DFT results

- NaVO2 (P2/c): PBEsol+DMFT largest paramagnetic-state d-shell local moment at long times 1.431 μB, largest instantaneous d-shell magnetic moment 2.008 μB, ratio of the quasiparticle effective mass to the band mass 3.489
- PbO (Fm-3m), at the lattice parameters of BaO: LDA bulk modulus 42 GPa; vs measured: unstrained PbO (massicot, Pbcm): bulk modulus = 22.7 GPa (single crystal, isothermal, single-crystal XRD compression)
- Hf2Sn3Se10 (P-3m1): r2SCAN+D3(BJ) average volume per atom 25.9 Å3/atom
- LaCoPtSi2 (P4/nmm): SevenNet-l3i5 (machine-learned potential) VRH shear modulus G 38.29 GPa, Young's modulus (Voigt–Reuss–Hill average) 104.8 GPa, C11 177.5 GPa, C12 91.00 GPa, C13 121.0 GPa, C33 182.0 GPa
- Ta2RuCo3Ni2 (Cmmm): AM05 (remark: doubtful: it includes the strain energy of another functional's geometry) heat of formation -0.27 eV/atom
- Ti3Rh2Cu2Al (Pmm2), +2.4% biaxial strain in the (001) plane: MACE-MPA-0 (machine-learned potential) E_strain 6.368 meV/atom, average in-plane stress (tensile positive) 2.813 GPa
- C6H12S2 (P-1): HSE06+D3 (remark: doubtful) CBM effective mass 3.44 m_e
- CSi4 (Imm2), +4.5% biaxial strain in the (001) plane: GFN1-xTB (tight binding) (remark: doubtful: so small a gap may close between the k-points) calculated band gap E_g 0.04 eV; vs measured: Si0.8C0.2 (alloy, amorphous): band gap = 2.0 eV (film, plasma-deposited from SiH4 and C2H4)
- SrAg2SeTe (P3m1), +1.5% equibiaxial strain in (10-10): PBEsol E_strain 2.786 meV/atom, average in-plane stress (tensile positive) 1.136 GPa
- FePdSe4 (C2/m), spin spiral, turn angle 120°: LDA maximum site-projected spin moment 1.204 μB
- Ga4Ge4Te3S (Pm): r2SCAN+rVV10 (remark: doubtful: it includes the strain energy of another functional's geometry) heat of formation -0.32 eV/atom
- MoNi3 (Pmmn), +2.4% biaxial strain in the (010) plane, other dimensions held: r²SCAN mean NN distance 2.483 Å, shortest Ni–neighbor distance in the first coordination shell 2.476 Å, distance from nickel to the furthest atom in its first coordination sphere 2.623 Å
- Ti2Al3Ir3 (R-3m): BEEF-vdW average volume per atom 15.1 Å3/atom
- ScPt2Ni (I4/mmm): r²SCAN average volume per atom 15.0 Å3/atom
- Mg2HfZrRh2Ga2 (P-4m2): PET-OMat-S (machine-learned potential) bulk modulus 116 GPa
- WIr4Ag3 (I4/mmm): PET-OMat-S (machine-learned potential) frequency of the lowest Γ-point optical mode (negative values denote imaginary frequencies) 80.55 1/cm